Calculated properties

Rb2HgSnBr6 (rubidium mercury tin bromide) (R-3, #148) by r2SCAN+rVV10 → formation energy -1.21 eV per atom
Pd3In2 (P63/mmc) by r²SCAN → formation energy -0.56 eV per atom
Cs4InBr5 (I4) by r2SCAN+rVV10 → formation energy -1.75 eV per atom
Sc5Sn3S (P63/mcm) by r²SCAN → formation energy -1.11 eV per atom
Mg-Pd-Pt compound Mg4Pd7Pt (P-1, #2) by r²SCAN → formation energy -0.54 eV per atom
Mg-Ti-Au compound MgTiAu2 (Fm-3m, #225) by r²SCAN → formation energy -0.50 eV per atom
Ti-Al compound TiAl5 (P6_322, #182) by r²SCAN → formation energy -0.20 eV per atom
Rb2CeSc2S6 (rubidium cerium scandium sulfide) (C2/m, #12) by r2SCAN+rVV10 → formation energy -2.03 eV per atom
Eu2RhAl4Ge2 (europium rhodium aluminum germanide) (I4/mmm, #139) by r²SCAN → formation energy -0.77 eV per atom
LaPt3Si (lanthanum platinum silicide) (P4mm, #99) by r²SCAN → formation energy -1.18 eV per atom
RbLiPbO2 (C2/m) by r2SCAN+rVV10 → formation energy -1.57 eV per atom
Na6O(AsO4)I (F-43m) by r²SCAN → formation energy -1.70 eV per atom